DFT results

CoPt (Pm-3m) by DFT-PBE → magnetic moment 1.16 μ_B/atom [measured: CoPt (tetragonal, P4/mmm): saturation moment per atom 1.18 μB (low temperature)]
CoPtCuNi (P4mm) by WC → magnetic moment 0.60 μ_B/atom
Co2Cu2As (P2) by DFT-PBE → magnetic moment 0.00 μ_B/atom
NiVP (F-43m), [001]–[110] shear strain: +3.6% by DFT-PBE → magnetic moment 0.59 μ_B/atom
silver pyrovanadate (Ag4V2O7) (P-3m1) by DFT (r2SCAN) → magnetic moment 0.00 μ_B/atom
CuMn3O4 (R-3m) by DFT-PBEsol → magnetic moment 1.65 μ_B/atom
Al4Co15 (P4/mmm) by DFT-PBEsol → magnetic moment 1.09 μ_B/atom
Ni2Co3Fe3 (Pmmm) by DFT-PBEsol → magnetic moment 1.67 μ_B/atom
NiFeN (P4/mmm) by DFT-PBE → magnetic moment 0.81 μ_B/atom
ordered CuMnAs0.5Sb0.5 (P4mm), uniaxial [001] strain of +2.4%, laterally clamped by DFT-PBEsol (remark: not the ground state) → magnetic moment 1.20 μ_B/atom
Ru8N5 (P4/mmm), lattice parameters set to Ta8N5 values by DFT-PBEsol → magnetic moment 0.15 μ_B/atom
BFN (Ba2FeNbO6) (P4/mmm), P = 7.5 GPa by DFT (r2SCAN) → magnetic moment 0.48 μ_B/atom